MACE-MPA-0 (machine-learned potential) gives TiPd3SiGe in P-6m2 a cell volume per atom of 15.1 Å^3/atom.